DFT results

| Crystal | Symmetry | Case | Theory | Remark | Result |
|---|---|---|---|---|---|
| NbO8TaY2 | C2 | [001] axis strained uniaxially by +1.5% | MACE-MPA-0 (machine-learned potential) | - | energy relative to the unstrained structure 1.922 meV per atom; σ (uniaxial, tension positive) 3.181 GPa |
| tetragonal AgO | - | biaxial ε∥ = +3%, (100) plane | LAK | - | energy relative to the unstrained structure 5.638 meV per atom; ⟨σ∥⟩ (tension positive) 2.365 GPa |
| Sc3AlN4 | Cmmm | +2% uniaxial strain along [001] | DFT-PBE | - | energy relative to the unstrained structure 4.925 meV per atom; σ (uniaxial, tension positive) 7.042 GPa |
| CuBS2 | I-42d | -0.5% biaxial strain in the (001) plane | DFT-PBEsol | - | energy relative to the unstrained structure 0.544 meV per atom |
| BaO6SrTi2 | I4mm | [001], [100] shear strain component = +3% | SevenNet-0 (machine-learned potential) | doubtful: the reference from which the result counts may be unsound | energy relative to the unstrained structure 2.278 meV per atom |
| PbS5Sn4 | I4/mmm | [001] axis strained uniaxially by -1% | DFT-PBEsol | - | energy relative to the unstrained structure 1.213 meV per atom; σ (uniaxial, tension positive) -1.579 GPa |
| Ba2TiSnO6 | P4/mmm | -0.5% biaxial strain in the (001) plane | PET-OMat-S (machine-learned potential) | - | energy relative to the unstrained structure 0.614 meV per atom; ⟨σ∥⟩ (tension positive) -1.427 GPa |
| Mg3O4Zn | Pm-3m | [110] axis strained uniaxially by +1% | rigid-ion Morse (force field) | - | energy relative to the unstrained structure 0.757 meV per atom; σ (uniaxial, tension positive) 2.553 GPa |
| AlN | Fm-3m | biaxial ε∥ = -4.5%, (110) plane | DFT-PBE | - | energy relative to the unstrained structure 77.89 meV per atom; ⟨σ∥⟩ (tension positive) -35.24 GPa |
| SeTeTi | - | 2D form, uniaxially strained by -1% along a shortest lattice vector | MACE-MPA-0 (machine-learned potential) | - | energy relative to the unstrained structure 0.607 meV per atom; 2D uniaxial stress σ (positive in tension) -0.495 N/m |
| Al2InN3 | Cmc21 | ε = +1.5% along [001], all other strain components zero | DFT-r2SCAN | - | energy relative to the unstrained structure 2.361 meV per atom; σ (uniaxial, tension positive) 4.373 GPa |
| zinc-blende BN | - | ε = +3% along [111], all other strain components zero | DFT-PBEsol | - | energy relative to the unstrained structure 14.54 meV per atom; σ (uniaxial, tension positive) 27.05 GPa |
| AlAs5Ga2In2 | R3m | [1-100] axis strained uniaxially by -1% | DFT-PBE | - | energy relative to the unstrained structure 0.695 meV per atom; σ (uniaxial, tension positive) -0.830 GPa |
| 10H-SZn | P63mc | +1.6% biaxial strain parallel to (0001), zero out-of-plane strain | Stillinger-Weber (force field) | - | energy relative to the unstrained structure 4.928 meV per atom; ⟨σ∥⟩ (tension positive) 2.401 GPa |
| Ge7Si3 | R3m | biaxial ε∥ = +1.5%, (0001) plane | PET-MAD-S 1.6 (machine-learned potential) | - | energy relative to the unstrained structure 4.707 meV per atom; ⟨σ∥⟩ (tension positive) 2.252 GPa |
| ZnC2Se2 | Pc | -1.2% biaxial strain in the (010) plane | DFT-PBEsol | - | energy relative to the unstrained structure 2.190 meV per atom; ⟨σ∥⟩ (tension positive) -1.435 GPa |